First-principles data

HgMg3Zn2S4Se2 [Cm, monoclinic]; PET-OMAD-S (machine-learned potential); average volume per atom: 22.9 Å³ per atom
Ni2TlS2 [I4/mmm], (101) surface, 3.6 Å film; DFT-r2SCAN; work function φ: 4.71 eV
TiWC [P3m1], (11-20) surface, 4.5 Å film; DFT-PBE; work function φ: 3.64 eV
(0001)-oriented Lu surface [P6_3/mmc, hexagonal], 10.7 Å thin film; DFT-PBEsol; density of states N(E) averaged over approximately EF ± 0.2 eV: 2.175 states/eV per atom